{"formula": "Mg3GeSe4", "sg": "I-42m", "xc": "r2SCAN", "formation energy per atom [eV/atom]": -1.04}
{"formula": "In2STe2", "sg": "I41md", "xc": "PBEsol", "calculated bandgap [eV]": 1.07}
{"formula": "beta-ZrSi", "case": "-1.2% uniaxial strain along [010]", "xc": "r²SCAN+SOC", "remark": "doubtful", "Fermi-surface average of vF [10⁵ m/s]": 4.737}
{"formula": "Au6Sn2Bi3Sb", "sg": "Amm2", "xc": "MACE-MPA-0 (machine-learned potential)", "formation energy per atom [eV/atom]": -0.07}
{"formula": "Sc4SSe3Te2", "sg": "R3m", "xc": "MS-PBEl", "remark": "doubtful: it includes the strain energy of another functional's geometry", "formation energy per atom [eV/atom]": -1.56}
{"formula": "Li4AgBr5", "sg": "R3m", "xc": "r2SCAN", "formation energy per atom [eV/atom]": -1.57}
{"formula": "Na2Ga2OSe3", "sg": "C2", "case": "+0.5% uniaxial strain along [010]", "xc": "PET-OMat-S (machine-learned potential)", "total energy per atom referenced to zero strain [meV atom⁻¹]": 0.066, "stress along the uniaxial loading direction (positive for tension) [GPa]": 0.184}
{"formula": "KRhF6", "sg": "R-3", "xc": "HSE06", "cell volume per atom [Å³ per atom]": 15.8}